Calculated properties

amorphous Si3N4 with 4.3 F and 4.3 NH per nm², etch step (*N)2(*NH)SiF + H2O(g) → (*N)(*NH)SiF(OH) + *NH (H2O breaking the Si-N back bond (to *N)), at the Si that starts bonded to F at 1.59, N at 1.69, N at 1.80 and N at 1.84 Å, whose 1.84 Å bond breaks, 1.16 nm² cell
functional: r2SCAN+rVV10
remark: one patch of a glass that a learned potential made; one site of one small amorphous model; the surface is metastable, as it has a lower form; so low a frequency is only rough
lower bound on the imaginary frequency of the transition state: 60 cm^-1

monoclinic zirconia [P21/c, #14], titanium substituting for zirconium next to strontium substituting for zirconium, lowest-energy configuration for each charge state
functional: HSE06 hybrid DFT
remark: the pair may not be bound; not checked against measurements
V_rel (q = -3, E_F = VBM): 13.0 Å3
charge-state -3 relaxation volume, Fermi level pinned to the conduction band edge: 14.7 Å3